Calculated properties

When K6Br5Cl [C2/m] is calculated with r2SCAN+rVV10 shifted to the HSE06 gap, the refractive index at long wavelengths is 1.60, the electronic permittivity is 2.56, the refractive index at 589 nm is 1.62, the birefringence at long wavelengths is 0.000, the birefringence at 589 nm is 0.000 and the Abbe number is 40.
We ran r2SCAN+rVV10 shifted to the HSE06 gap on C9H8ClCoN3O3 [Cc] and found that its refractive index at long wavelengths is 1.73, its electronic permittivity is 3.00, its refractive index at 589 nm is 1.77, its birefringence at long wavelengths is 0.330, its birefringence at 589 nm is 0.373 and its Abbe number is 23.
When CdMn2Cl6 [C2/m] is calculated with r2SCAN+U+rVV10 shifted to the HSE06 gap, the refractive index at long wavelengths is 1.82, the electronic permittivity is 3.33, the refractive index at 589 nm is 1.85, the birefringence at long wavelengths is 0.048, the birefringence at 589 nm is 0.052 and the Abbe number is 40.
When Rb2ZrW3O12 [C2] is calculated with r2SCAN shifted to the HSE06 gap, the refractive index at long wavelengths is 2.00, the electronic permittivity is 4.00, the refractive index at 589 nm is 2.06, the birefringence at long wavelengths is 0.095, the birefringence at 589 nm is 0.107 and the Abbe number is 24.
We ran r2SCAN shifted to the HSE06 gap on SrPb2PuO6 [C2/m] and found that its refractive index at long wavelengths is 2.15, its electronic permittivity is 4.61, its refractive index at 589 nm is 2.23, its birefringence at long wavelengths is 0.128, its birefringence at 589 nm is 0.137 and its Abbe number is 15.
We ran r2SCAN+rVV10 shifted to the HSE06 gap on Sr2VS4 [Pnn2] and found that its refractive index at long wavelengths is 2.42, its electronic permittivity is 5.86, its refractive index at 589 nm is 1.57, its birefringence at long wavelengths is 0.110, its birefringence at 589 nm is 0.279 and its onset of direct absorption at 1 per μm is 1.77 eV.
We ran r2SCAN+U shifted to the HSE06 gap on Cs2VW3O12 [R-3m] and found that its refractive index at long wavelengths is 2.21, its electronic permittivity is 4.89, its refractive index at 589 nm is 2.32, its birefringence at long wavelengths is 0.139, its birefringence at 589 nm is 0.170 and its onset of direct absorption at 1 per μm is 2.46 eV.
We ran r2SCAN shifted to the HSE06 gap on BaSr2(PO4)2 [R-3m] and found that its refractive index at long wavelengths is 1.72, its electronic permittivity is 2.96, its refractive index at 589 nm is 1.73, its birefringence at long wavelengths is 0.001, its birefringence at 589 nm is 0.001 and its Abbe number is 73.
When γ-Li3PS4 is calculated with r2SCAN shifted to the HSE06 gap, the refractive index at long wavelengths is 2.03, the electronic permittivity is 4.11, the refractive index at 589 nm is 2.09, the birefringence at long wavelengths is 0.009, the birefringence at 589 nm is 0.009 and the Abbe number is 24.
We ran r2SCAN+U+rVV10 shifted to the HSE06 gap on CsNa2WBr8 [P-1] and found that its refractive index at long wavelengths is 2.11, its electronic permittivity is 4.43, its refractive index at 589 nm is 1.87, its birefringence at long wavelengths is 0.397, its birefringence at 589 nm is 0.875 and its onset of direct absorption at 1 per μm is 1.36 eV.
When Sr5Cr3O12F [P63] is calculated with r2SCAN+U shifted to the HSE06 gap, the refractive index at long wavelengths is 1.88, the electronic permittivity is 3.52, the refractive index at 589 nm is 1.97, the birefringence at long wavelengths is 0.006, the birefringence at 589 nm is 0.000 and the onset of direct absorption at 1 per μm is 2.37 eV.
When BaPtO3 [P63cm] is calculated with r2SCAN shifted to the HSE06 gap, the refractive index at long wavelengths is 2.18, the electronic permittivity is 4.76, the refractive index at 589 nm is 2.25, the birefringence at long wavelengths is 0.285, the birefringence at 589 nm is 0.316 and the Abbe number is 24.
We ran r2SCAN shifted to the HSE06 gap on ErYO2(CN2) [P3m1] and found that its refractive index at long wavelengths is 1.94, its electronic permittivity is 3.78, its refractive index at 589 nm is 1.98, its birefringence at long wavelengths is 0.326, its birefringence at 589 nm is 0.356 and its Abbe number is 38.
We ran r2SCAN+rVV10 shifted to the HSE06 gap on CdGa2I2Br2 [C2/m] and found that its refractive index at long wavelengths is 2.38, its electronic permittivity is 5.69, its refractive index at 589 nm is 2.57, its birefringence at long wavelengths is 0.070, its birefringence at 589 nm is 0.097 and its onset of direct absorption at 1 per μm is 2.87 eV.
We ran r2SCAN shifted to the HSE06 gap on Na3Er(PO4)2 [C2/m] and found that its refractive index at long wavelengths is 1.60, its electronic permittivity is 2.56, its refractive index at 589 nm is 1.61, its birefringence at long wavelengths is 0.018, its birefringence at 589 nm is 0.019 and its Abbe number is 72.
We ran r2SCAN+rVV10 shifted to the HSE06 gap on Cs3K2AuAs2 [R-3m] and found that its refractive index at long wavelengths is 2.53, its electronic permittivity is 6.42, its refractive index at 589 nm is 3.15, its birefringence at long wavelengths is 0.387, its birefringence at 589 nm is 0.748 and its onset of direct absorption at 1 per μm is 1.99 eV.
We ran r2SCAN+rVV10 shifted to the HSE06 gap on MgIn2S4 [P-1] and found that its refractive index at long wavelengths is 2.31, its electronic permittivity is 5.34, its refractive index at 589 nm is 2.44, its birefringence at long wavelengths is 0.053, its birefringence at 589 nm is 0.074 and its Abbe number is 13.
When Na2ScReO6 [R-3] is calculated with r2SCAN shifted to the HSE06 gap, the refractive index at long wavelengths is 2.30, the electronic permittivity is 5.30, the refractive index at 589 nm is 2.47, the birefringence at long wavelengths is 0.019, the birefringence at 589 nm is 0.033 and the Abbe number is 9.5.
We ran r2SCAN shifted to the HSE06 gap on CaAuF4 [I4/mcm] and found that its refractive index at long wavelengths is 1.67, its electronic permittivity is 2.80, its refractive index at 589 nm is 1.72, its birefringence at long wavelengths is 0.111, its birefringence at 589 nm is 0.156 and its Abbe number is 12.
We ran r2SCAN+rVV10 shifted to the HSE06 gap on Na2SrCl4 [Cmcm] and found that its refractive index at long wavelengths is 1.65, its electronic permittivity is 2.73, its refractive index at 589 nm is 1.67, its birefringence at long wavelengths is 0.021, its birefringence at 589 nm is 0.022 and its Abbe number is 48.
When C5H12BaCl2O11P2 [C2/m] is calculated with r2SCAN+rVV10 shifted to the HSE06 gap, the refractive index at long wavelengths is 1.60, the electronic permittivity is 2.57, the refractive index at 589 nm is 1.62, the birefringence at long wavelengths is 0.033, the birefringence at 589 nm is 0.034 and the Abbe number is 61.
When BiNbO4 [Cmc21] is calculated with r2SCAN shifted to the HSE06 gap, the refractive index at long wavelengths is 2.35, the electronic permittivity is 5.52, the refractive index at 589 nm is 2.45, the birefringence at long wavelengths is 0.079, the birefringence at 589 nm is 0.102 and the Abbe number is 19.
We ran r2SCAN+U+rVV10 shifted to the HSE06 gap on BaMnCl5 [Cc] and found that its refractive index at long wavelengths is 1.98, its electronic permittivity is 3.93, its refractive index at 589 nm is 2.12, its birefringence at long wavelengths is 0.236, its birefringence at 589 nm is 0.364 and its onset of direct absorption at 1 per μm is 2.48 eV.
We ran r2SCAN shifted to the HSE06 gap on Pm(BH4)3 [Fm-3c] (remark: 4f levels left out) and found that its refractive index at long wavelengths is 1.61, its electronic permittivity is 2.58, its refractive index at 589 nm is 1.63, its Abbe number is 34, its onset of direct absorption at 1 per μm is 5.80 eV and its calculated onset above band gap is 0.00 eV.